| Compound | Symmetry | Method | Result |
|---|---|---|---|
| SrCu₃ | P6₃/mmc | r2SCAN | electric field gradient Vzz at Sr -7.41 ×10²¹ V/m²; electric field gradient asymmetry η at the strontium nucleus 0.00; size of the Sr NMR quadrupolar coupling CQ 54.6 MHz; highest ν_NQR(Sr) 9.10 MHz |
| MgPdTe | Pnma | r2SCAN | electric field gradient Vzz at Mg -1.80 ×10²¹ V/m²; electric field gradient asymmetry η at the magnesium nucleus 0.48; size of the Mg NMR quadrupolar coupling CQ 8.65 MHz; highest ν_NQR(Mg) 2.49 MHz; electric field gradient Vzz at Pd -3.97 ×10²¹ V/m²; electric field gradient asymmetry η at the palladium nucleus 0.63 |